1. BiAu3Sr4 (space group I4/mmm), neutral Au vacancy (8-fold site), supercell size: 32 atoms, reference: pure elements: PET-OMat-S (machine-learned potential) energy of formation 1.4 eV
2. Pt5Mg2Sb (space group Pbam), neutral He interstitial defect, supercell size: 32 atoms, reference: pure elements: BEEF-vdW (remark: doubtful: it includes the strain energy of another functional's geometry) energy of formation 3.6 eV
3. Cu6Au5Ni (space group Cmmm), neutral Au vacancy (site 3 of 3), supercell size: 36 atoms, reference: pure elements: HSE06 (remark: doubtful: it includes the strain energy of another functional's geometry) energy of formation 1.0 eV
4. TiMoAl4 (space group I-4m2), neutral Al vacancy (next to 8 Al and 4 Ti), 48-atom cell, from the pure elements: r²SCAN energy of formation 1.8 eV
5. CuLaCaTe3 (space group Cmcm), neutral Ca vacancy, supercell size: 36 atoms, reference: pure elements: PBEsol energy of formation 4.2 eV
6. Pt3SnSSe7 (space group P3m1), neutral O interstitial defect, supercell size: 48 atoms, reference: pure elements: r²SCAN (remark: doubtful: it includes the strain energy of another functional's geometry) energy of formation -0.3 eV
7. IrAsTe (space group Pmn2_1), neutral As vacancy, supercell size: 24 atoms, reference: pure elements: rSCAN (remark: doubtful: it includes the strain energy of another functional's geometry) energy of formation 3.5 eV
8. Ag2Pd4La (space group I4/mmm), neutral Ag vacancy, supercell size: 28 atoms, reference: pure elements: SOGGA (remark: doubtful: it includes the strain energy of another functional's geometry) energy of formation 2.0 eV
9. GaIn5PSb5 (space group Cm), neutral In vacancy (site 1 of 5), supercell size: 36 atoms, reference: pure elements: HSE06 (remark: doubtful: it includes the strain energy of another functional's geometry) energy of formation 3.1 eV
10. Si2GeSn (space group P-3m1), neutral Si antisite on the Sn site, supercell size: 32 atoms, reference: pure elements: LDA (remark: doubtful: it includes the strain energy of another functional's geometry) energy of formation 0.1 eV
11. VNb2O6 (space group P4_2/mnm), neutral O vacancy (site 1 of 2), supercell size: 36 atoms, reference: pure elements: PBEsol (remark: not the ground state) energy of formation 5.9 eV
12. ZnAgY4 (space group P4/mmm), neutral Y antisite on the Zn site, supercell size: 24 atoms, reference: pure elements: r2SCAN+SOC (remark: doubtful: it includes the strain energy of another functional's geometry) energy of formation 1.9 eV